Calculated properties

r²SCAN predicts that Pt2YO6 [P-31m] has a per-atom electron population of the occupied Y(4d) states of 1.1, a DOS-weighted average of E − EF over occupied Y 4d states of -3.73 eV, a per-atom electron population of the occupied Pt(5d) states of 7.5, a DOS-weighted average of E − EF over occupied Pt 5d states of -4.10 eV, a per-atom electron population of the occupied O(2p) states of 4.8 and a DOS-weighted average of E − EF over occupied O 2p states of -3.56 eV.

r²SCAN predicts that GaPt4La2As3 [P-4m2] has a per-atom electron population of the occupied As(4p) states of 3.5 and a DOS-weighted average of E − EF over occupied As 4p states of -4.54 eV.

r²SCAN gives Hf2FeNiBi2 [I-42d] a per-atom electron population of the occupied Hf(5d) states of 3.1, a normalized first moment of the occupied Hf 5d projected density of states about the VBM of -2.13 eV, a per-atom electron population of the occupied Fe(3d) states of 7.2, a normalized first moment of the occupied Fe 3d projected density of states about the VBM of -0.90 eV, a per-atom electron population of the occupied Ni(3d) states of 8.9 and a normalized first moment of the occupied Ni 3d projected density of states about the VBM of -2.25 eV.

r²SCAN gives Sn8IrLa2 [P4/mmm] a per-atom electron population of the occupied La(5d) states of 2.4, a DOS-weighted average of E − EF over occupied La 5d states of -3.19 eV, a per-atom electron population of the occupied La(4f) states of 0.3, a DOS-weighted average of E − EF over occupied La 4f states of -1.30 eV, a per-atom electron population of the occupied Ir(5d) states of 8.2 and a DOS-weighted average of E − EF over occupied Ir 5d states of -3.24 eV.

r²SCAN gives EuO2H2Cl [P2_1/m] a per-atom electron population of the occupied Eu(5d) states of 1.1, a normalized first moment of the occupied Eu 5d projected density of states about the VBM of -2.74 eV, a per-atom electron population of the occupied Eu(4f) states of 6.2, a normalized first moment of the occupied Eu 4f projected density of states about the VBM of -1.03 eV, a per-atom electron population of the occupied O(2p) states of 4.9 and a normalized first moment of the occupied O 2p projected density of states about the VBM of -2.71 eV.

r²SCAN predicts that Pd14AgSb [P4/mmm] has a per-atom electron population of the occupied Pd(4d) states of 9.3, a DOS-weighted average of E − EF over occupied Pd 4d states of -2.45 eV, a per-atom electron population of the occupied Ag(4d) states of 9.8, a DOS-weighted average of E − EF over occupied Ag 4d states of -4.23 eV, a per-atom electron population of the occupied Sb(5s) states of 1.5 and a DOS-weighted average of E − EF over occupied Sb 5s states of -10.33 eV.

r²SCAN predicts that Ga7AuBa2 [P-4m2] has a per-atom electron population of the occupied Ba(5p) states of 5.9, a DOS-weighted average of E − EF over occupied Ba 5p states of -13.53 eV, a per-atom electron population of the occupied Au(5d) states of 9.6, a DOS-weighted average of E − EF over occupied Au 5d states of -4.75 eV, a per-atom electron population of the occupied Ga(4s) states of 1.2 and a DOS-weighted average of E − EF over occupied Ga 4s states of -6.30 eV.

r²SCAN gives Nb2Zn3Al [R-3m] a per-atom electron population of the occupied Nb(4d) states of 4.6, a DOS-weighted average of E − EF over occupied Nb 4d states of -1.60 eV, a per-atom electron population of the occupied Zn(3d) states of 9.9, a DOS-weighted average of E − EF over occupied Zn 3d states of -7.51 eV, a per-atom electron population of the occupied Al(3p) states of 3.0 and a DOS-weighted average of E − EF over occupied Al 3p states of -3.43 eV.